DFT results

The W interstitial in diamond cubic Si (Fd-3m) (charge +1, spin 1/2, about C3v symmetry, nucleus: Si with 4 Si at 2.36 to 2.47 Å and 1 W at 2.73 Å, 2.73 Å from the atom with the most spin, mean of 3 alike) was studied in HSE (remark: sensitive to the k-mesh), where its net spin on the atom (in its Voronoi cell) equals 0.072 electrons, its net s spin on the atom (in its PAW sphere) equals 0.002 electrons, its net p spin on the atom (in its PAW sphere) equals 0.030 electrons and its net d spin on the atom (in its PAW sphere) equals -0.001 electrons.

A Co-for-Si substitution in 4H-SiC (4H polytype, charge 0, spin 1/2, on the hexagonal site of Si, about Cs symmetry, nucleus: C with 3 Si at 1.88 to 1.90 Å and 1 Co at 1.93 Å, 1.93 Å from the atom with the most spin) was studied in r2SCAN on HSE06 geometries (remark: may be spin-contaminated), where its net spin on the atom (in its Voronoi cell) equals -0.033 electrons.

Within HSE, a Ru-for-Hf substitution in m-HfO2 (charge +1, spin 3/2, about C1 symmetry, nucleus: Hf with 7 O at 2.03 to 2.22 Å, 3.18 Å from the atom with the most spin) is found to have a net spin on the atom (in its Voronoi cell) of 0.002 electrons, a net s spin on the atom (in its PAW sphere) of 0.001 electrons, a net p spin on the atom (in its PAW sphere) of 0.001 electrons and a net d spin on the atom (in its PAW sphere) of -0.001 electrons.